Calculated properties

HfO2 (space group Pca21), vacancy of Hf, net spin 0 μB at charge 0 and 1 μB at charge -1 by HISS (remark: the same atoms are lower as another defect) -> configuration-coordinate difference ΔQ between the q = 0 and q = -1 equilibrium geometries 6.33 amu^½ Å, maximum displacement of any atom between the q = 0 and q = -1 geometries 1.05 Å